Computed values

DFT-PBEsol gives hexagonal zirconium monoxide (space group P-62m) (-0.8% [1-100] uniaxial strain) a lowest optical phonon frequency at Γ (imaginary shown as negative) of 190.1 cm-1.

DFT-PBEsol predicts that BaSrGa4O8 (space group P-31m) has a CBM effective mass of 0.34 mₑ.

MACE-MPA-0 (machine-learned potential) predicts that MgCd2ZnSe4 (space group R3m) (remark: without LO-TO splitting) has a highest Γ-point phonon frequency of 293 cm-1.

HISS predicts that Cu7Co (space group Fm-3m) (remark: not the ground state; without LO-TO splitting) has a highest Γ-point phonon frequency of 250 cm-1.